Calculated properties

Within r2SCAN ΔSCF, an In atom (with a share of the trapped electrons; neighbours O at 2.17, 2.18, 2.32, 2.37 and 2.44 Å; nearest metal Zn at 2.65 Å; 1.87 Å from the defect) at an O vacancy (charge 0; the missing O was bonded to 2 In, 1 Ga and 1 Zn; nearest metals Zn at 1.5 Å, In at 1.9 Å, Ga at 2.1 Å, In at 3.0 Å and Ga at 3.6 Å) in InGaZnO4 (amorphous, quench rate = 3 K/ps) (remark: not checked against measurements; a learned potential made the glass; includes a lasting rearrangement of the glass) is found to have a core-level In 3d binding-energy shift (relative to its element's mean in the defect-free film) of -0.80 eV.